DFT results

Formula, System, Functional, Remark, "ε(0/-2) − E_VBM, Ge [eV]", "Separation of the Ge conduction-band bottom from the 0/-2 charge-state transition level, E_CBM − ε [eV]", (0/-2) charge transition level above the VBM of amorphous GeO₂ [eV], Trap level (0/-2) below E_C of a-GeO₂ [eV]
oxygen vacancy near the GeO₂/Ge(110) interface, "0.3 Å from interface 1 in a-GeO₂, coordinated by 2 Ge", hybrid DFT (HSE06), one site in one model; one charge is only metastable; a charge may be bound only by the small cell; this method missed its lab check, 1.05, -0.39, 4.26, 0.93